First-principles data

1. TaRe in Pm-3m: r²SCAN bulk modulus 299 GPa